Calculated properties

We ran r2SCAN on AlNiZr [P-62m] (substrate: Al(111)) and found that its strain at the best simple match to Al(111) is 18.0 %, its strain at the best match to Al(111) that keeps its symmetry is 18.0 %, its strain at the best simple match to Al(111) that keeps its symmetry is 18.0 % and its smallest cell that fits Al(111) within 2% is 193 Å².